Ag2 Al1 Sb1 Sr1 (I4mm, no. 107) by DFT-r2SCAN -> density of states within about 0.4 eV of the Fermi level 0.269 states/eV per atom
TiRuO4 (I41md) by DFT-PBEsol -> density of states within about 0.4 eV of the Fermi level 0.464 states/eV per atom, shear modulus (Hill average) 97.78 GPa, Young's modulus (Hill average) 260.1 GPa, elastic constant C11 522.4 GPa, elastic constant C12 51.74 GPa, elastic constant C13 205.5 GPa
ordered Hf0.5Ti0.5C (R-3m, no. 166), O replacing C, 1 of 14 replaced by DFT-r2SCAN -> density of states within about 0.4 eV of the Fermi level 0.147 states/eV per atom
Al1 Mo6 Pt1 (Pm-3, no. 200), neutral Al-on-Pt antisite, 32 atoms per supercell by DFT-r2SCAN -> density of states within about 0.4 eV of the Fermi level 0.626 states/eV per atom
ordered Zr0.2Ti0.8N (R-3m, no. 166) by WC -> density of states within about 0.4 eV of the Fermi level 0.394 states/eV per atom
Ti2SiGe (Pmmm), Ga substituting for Ge, under -1.2% of biaxial strain in the (100) plane (on the ordered crystal's own axes), 1 in 8 by DFT (LDA) -> density of states within about 0.4 eV of the Fermi level 0.668 states/eV per atom
HfZrCN (R3m), neutral Zr vacancy, 28-atom cell by DFT (LDA) -> density of states within about 0.4 eV of the Fermi level 0.170 states/eV per atom
Cd1 Ge1 Pb2 Rh2 (Fmm2, no. 42) by DFT (LDA) -> density of states within about 0.4 eV of the Fermi level 0.493 states/eV per atom